First-principles data

amorphous gallium-zinc oxide (5:1 Ga:Zn), H atom (neighbours Ga at 1.61 Å (which has 4 O); nearest O at 2.50 and 2.56 Å) at an O vacancy with one H 2.1 Å away (charge -1; as H on metal; the missing O was bonded to 3 Ga; the metals nearest to the vacant site are Ga at 1.5 Å, Ga at 1.6 Å, Ga at 2.1 Å, Ga at 3.2 Å and Zn at 3.3 Å)
functional: LAK on r²SCAN geometries
remark: such values missed their lab check, which had only other elements; a learned potential made the glass; metals trap two of the electrons
quadrupole coupling C_Q of ²H: 0.064 MHz
field-gradient asymmetry η: 0.24

amorphous multicomponent oxide with In, Ga and Zn cations in a mole ratio of 5:1:6, H atom (neighbours Zn at 1.68 Å (which has 3 O), In at 1.87 Å (4 O), Zn at 2.23 Å (4 O); nearest O at 2.57 and 2.62 Å) at interstitial H (charge -1; as H on metal; nearest metals Zn at 1.7 Å, In at 1.9 Å, Zn at 2.2 Å, Zn at 3.3 Å and In at 3.5 Å)
functional: r2SCAN
remark: such values missed their lab check, which had only other elements; a learned potential made the glass; usually not the lowest form at this charge
quadrupole coupling C_Q of ²H: 0.062 MHz
field-gradient asymmetry η: 0.37

amorphous indium-gallium oxide (1:5 In:Ga), H atom (neighbours Ga at 1.60 Å (which has 4 O), Ga at 1.94 Å (4 O); nearest O at 2.30 and 2.37 Å) at an O vacancy with one H 4.1 Å away (charge +1; as H on metal; the missing O was bonded to 3 Ga; the metals nearest to the vacant site are Ga at 2.2 Å, Ga at 2.6 Å, Ga at 2.9 Å, Ga at 3.1 Å and Ga at 3.1 Å)
functional: r2SCAN
remark: such values missed their lab check, which had only other elements; a learned potential made the glass
quadrupole coupling C_Q of ²H: 0.059 MHz
field-gradient asymmetry η: 0.68

amorphous multicomponent oxide with In, Ga and Zn cations in a mole ratio of 2:3:1, H atom (neighbours Ga at 1.64 Å (which has 3 O), In at 1.90 Å (4 O); nearest O at 2.61 and 2.64 Å) at interstitial H (charge -1; as H on metal; nearest metals Ga at 1.6 Å, In at 1.9 Å, Ga at 2.9 Å, In at 3.3 Å and Ga at 3.4 Å)
functional: LAK on r²SCAN geometries
remark: such values missed their lab check, which had only other elements; a learned potential made the glass; usually not the lowest form at this charge; includes a lasting rearrangement of the glass
quadrupole coupling C_Q of ²H: 0.085 MHz
field-gradient asymmetry η: 0.20